Calculated properties

triclinic Hf3Se2S4 (P-1) / DFT (LDA) (remark: doubtful: it includes the strain energy of another functional's geometry) / energy of formation: -1.6 eV per atom
monoclinic In4AlP4As (Cm) / DFT-PBE / energy of formation: -0.3 eV per atom
trigonal Al2AsSb (P3m1) / PET-OMat-S (machine-learned potential) / energy of formation: -0.3 eV per atom
tetragonal NbSiC2 (P-4m2) / PET-OMat-S (machine-learned potential) / energy of formation: 0.2 eV per atom
rhombohedral BiAlS3 (R3c) / DFT-PBEsol / energy of formation: -0.7 eV per atom
ErFe2SiC (Cmcm) / DFT-PBE / energy of formation: -0.5 eV per atom
cubic lead zirconium oxide (Pm-3m), started as Pm-3m / DFT (LDA) (remark: doubtful: it includes the strain energy of another functional's geometry) / energy of formation: -2.8 eV per atom
trigonal Cd3MgCu2O6 (P31m) / DFT (LDA) / energy of formation: -1.2 eV per atom